First-principles data

Compound & Symmetry & Case & Method & Result \\
\hline
HfTeO5 & C2/c & 600 K & r2SCAN meta-GGA & κ_L,a 8.8 W/(m K); b-direction phonon thermal conductivity k_ph 4.6 W/(m K); κ_ph ∥ c 4.2 W/(m K) \\
BaGa2GeS6 & P1 & at 600 K & r2SCAN meta-GGA & percentage ratio of third-order to harmonic forces under classical thermal sampling 24; percentage contribution of four-phonon processes to the scattering of heat-carrying phonons 25; coherence contribution to lattice thermal conductivity in percent 36 \\